cubic NiHg [Pm-3m]
functional: r2SCAN
mean Bader charge (Ni): 0.17 e
mean Bader charge (Hg): -0.17 e

triclinic C5H7N3O4 [P-1]
functional: r2SCAN+rVV10
mean Bader charge (C): 0.61 e
mean Bader charge (H): 0.25 e
mean Bader charge (O): -0.87 e
mean Bader charge (N): -0.45 e

triclinic C10H8ClMnN3O2 [P-1]
functional: r2SCAN+rVV10
mean Bader charge (Mn): 1.49 e
mean Bader charge (C): 0.39 e
mean Bader charge (O): -1.28 e
mean Bader charge (N): -1.00 e
mean Bader charge (H): 0.12 e
mean Bader charge (Cl): -0.74 e

monoclinic La2PdPt [P21/m]
functional: r2SCAN
mean Bader charge (La): 1.45 e
mean Bader charge (Pd): -1.26 e
mean Bader charge (Pt): -1.64 e